First-principles data

gaseous NF3, name: nitrogen trifluoride / ωB97M-V//ωB97X-D3(BJ) / F 2p share of the extra electron's orbital in the much stretched anion: 84 % / N 2p share of the extra electron's orbital in the much stretched anion: 14 % / root-mean-square radius of the extra electron's orbital in the much stretched anion: 1.2 Å